When Ga1 Pd1 Sc1 in P-6m2 is calculated with DFT-PBEsol, the heat of formation is -0.8 eV per atom. We ran DFT (LDA) on wolframite-type scandium tantalate (remark: doubtful: it includes the strain energy of another functional's geometry) and found that its heat of formation is -3.7 eV per atom. When Co2 Ga2 Sr1 in I4/mmm is calculated with DFT-HSE06 (remark: doubtful: it includes the strain energy of another functional's geometry), the heat of formation is 0.0 eV per atom. When CaMg2Cu2 in Cmc21 is calculated with DFT-PBEsol, the heat of formation is -0.1 eV per atom. We ran DFT-PBEsol on O8 Si1 Ti2 Zr1 in Cmmm and found that its heat of formation is -3.0 eV per atom. We ran DFT-HSE06 on Ba2 Cu1 O3 in Immm (remark: doubtful: it includes the strain energy of another functional's geometry) and found that its heat of formation is -1.9 eV per atom. When Al3 Ga3 Zn2 in Immm is calculated with optB88-vdW (remark: doubtful: it includes the strain energy of another functional's geometry), the heat of formation is 0.1 eV per atom. We ran SevenNet-l3i5 (machine-learned potential) on Ga1 Ir2 Ni5 in Fmmm and found that its heat of formation is -0.1 eV per atom. When Mg1 Rh2 W1 in P4/mmm is calculated with DFT-PBEsol, the heat of formation is -0.3 eV per atom. We ran PET-OMat-S (machine-learned potential) on an isolated sheet of Hf1 S2 Sn1 Te2 in P2/m (1-layer slab) (remark: doubtful: it includes the strain energy of another functional's geometry) and found that its heat of formation is -0.6 eV per atom. When Al1 As8 Ga4 In3 in Pm is calculated with DFT-PBEsol, the heat of formation is -0.3 eV per atom. We ran DFT-PBEsol on Co2 Nb1 V1 in P4/mmm and found that its heat of formation is -0.2 eV per atom. When Y1 Zr3 in P6₃/mmc is calculated with DFT-r2SCAN, the heat of formation is 0.1 eV per atom. We ran DFT-HSE06 on La2 Ni2 Zn1 in Immm (remark: doubtful: it includes the strain energy of another functional's geometry) and found that its heat of formation is -0.3 eV per atom. We ran DFT-r2SCAN on Al1 Ca3 Ir6 Nb3 Zn2 in F222 and found that its heat of formation is -0.6 eV per atom. When Ga1 Sr3 Zn3 in P-1 is calculated with MS0 (remark: doubtful: it includes the strain energy of another functional's geometry), the heat of formation is -0.2 eV per atom. We ran DFT-r2SCAN on Hg4 Pb4 S1 Se7 in P3m1 and found that its heat of formation is -0.4 eV per atom. When Pb8 Se3 Te5 in P2/m is calculated with DFT-r2SCAN, the heat of formation is -0.6 eV per atom. When Ga3 Nb1 Ti4 in I4/mcm is calculated with DFT-HSE06 (remark: doubtful: it includes the strain energy of another functional's geometry), the heat of formation is -0.5 eV per atom. When Ca2 O8 Se1 W1 in P2/c is calculated with DFT-r2SCAN, the heat of formation is -2.4 eV per atom. When Br2 Cl1 Y1 in C2/m is calculated with rev-vdW-DF2, the heat of formation is -2.3 eV per atom. We ran DFT-HSE06 on Ag1 W7 in Cmmm (remark: doubtful: it includes the strain energy of another functional's geometry) and found that its heat of formation is 0.2 eV per atom. We ran DFT-HSE06 on Au1 Br4 Cl2 Cs2 Cu1 in I4/mmm and found that its heat of formation is -1.1 eV per atom. When a sheet of HfSn4S9Se in Cm (1 layer) is calculated with DFT (LDA) (remark: doubtful: it includes the strain energy of another functional's geometry), the heat of formation is -0.7 eV per atom.